In experiments on Al2SiO5 (P-1), the band gap is 9.4 eV (kyanite, 300 K, normal-incidence specular reflectance). kyanite (Al2SiO5) (space group P-1) was studied in DD-r2SCANH, where its calculated energy band gap equals 9.73 eV.

Bi3Ca7O2 (space group I4/mmm, no. 139) (under biaxial strain of +1.6% in the (001) plane) was studied in r2SCAN meta-GGA, where its mean atomic volume equals 25.4 Å³ per atom.

Within HSE06 hybrid DFT, AlPd2 (space group P6_3/mmc, no. 194) is found to have a density of states within about 0.2 eV of the Fermi energy of 0.222 states/eV per atom.

In experiments on As2O3 (monoclinic, P21/c) at ambient pressure, the band gap is 4.0 eV. Within B1WC, As2O3 (space group P63mc) (at 12 GPa) is found to have a calculated smallest direct gap of 2.420 eV and a median optical excitation energy of 6.508 eV.

AlLa4SiNO8 (space group P2_1/c, no. 14) was studied in HSE06 hybrid DFT, where its mean atomic volume equals 15.6 Å³ per atom.

Al2FeHf4O (space group P-3m1, no. 164) was studied in DFT (PBEsol), where its E_f equals -0.75 eV per atom.

Within r2SCAN+D3(BJ)-ATM, CdRh3La2 (space group R-3m, no. 166) is found to have a density of states within about 0.2 eV of the Fermi energy of 0.546 states/eV per atom.

Al4PtCoRh2 (space group R-3m, no. 166) (under biaxial strain of +1% in the (0001) plane) was studied in HSE06 hybrid DFT (remark: doubtful), where its energy relative to the unstrained structure equals 3.062 meV per atom and its ⟨σ_∥⟩ (tension positive) equals 3.693 GPa.

Within DFT (PBEsol), TaSn2VO8 (space group Immm, no. 71) is found to have a mean atomic volume of 11.6 Å³ per atom.

Within WC, AlB2-type WB2 is found to have a density of states within about 0.4 eV of the Fermi energy of 0.438 states/eV per atom.

Within LAK, ReTa3S8 (space group P-6m2, no. 187) (under biaxial strain of +4.5% in the (0001) plane, other dimensions fixed) is found to have a density of states within about 0.4 eV of the Fermi energy of 0.584 states/eV per atom.

Within DFT (PBEsol), MgCu4Zr (space group F-43m, no. 216) (remark: without LO-TO splitting) is found to have a maximum zone-center phonon frequency (no LO-TO splitting) of 314 cm-1.

InNiY2 (space group P2_1/m, no. 11) was studied in DFT (PBEsol), where its mean atomic volume equals 22.2 Å³ per atom.

Pb4SSeTe2 (space group Imma, no. 74) (+1.5% [010]/[001] shear strain) was studied in DFT (PBEsol), where its orientationally averaged effective hole mass (harmonic average) equals 0.102 m_e, its energy relative to the unstrained structure equals 0.344 meV per atom and its τ equals 0.245 GPa.

Within EAM (force field), CuCo2Ti3 (space group P4/mmm, no. 123) (+1.5% [001]/[100] shear strain) is found to have an energy relative to the unstrained structure of 0.886 meV per atom and a τ of 1.317 GPa.

CuAgPtNiAl4 (space group Pmmm) was studied in DFT (PBEsol), where its E_f equals -0.48 eV per atom.

Within PET-OMat-S (machine-learned potential), Rh6TiHf3Y2 (space group I4mm, no. 107) is found to have a mean atomic volume of 18.1 Å³ per atom.

Pb3ZnS4 (space group R-3m, no. 166) was studied in PET-OMAD-S (machine-learned potential), where its lowest optical phonon frequency at Γ (imaginary shown as negative) equals 39.51 cm-1.

Within mBJ, orthorhombic MgSiN2 (space group Pna2_1, no. 33) (ε = +1.6% along [001], all other strain components zero) is found to have an orientationally averaged effective hole mass (harmonic average) of 1.701 m_e.

Within r2SCAN+D3(BJ), C6H3Cl2NO2 (space group P21/m) (at 4 GPa) is found to have a d_max from O to its first coordination shell of 1.226 Å and a (V − V_0)/V_0 of -16.24 %.

Within r2SCAN meta-GGA, Al7P2As3Bi2 (space group R3m) (+0.8% biaxial strain in the (0001) plane) is found to have a mean atomic volume of 24.8 Å³ per atom.

Within HLE16, GaBr2I (space group C2/m, no. 12) is found to have a calculated smallest direct gap of 3.083 eV.

Within DFT-LDA, Ta2Cu3 (space group I4/mmm) is found to have a density of states within about 0.2 eV of the Fermi energy of 0.827 states/eV per atom.

Within MACE-MPA-0 (machine-learned potential), CdMg2CaSe4 (space group Fmmm, no. 69) is found to have a mean atomic volume of 23.2 Å³ per atom.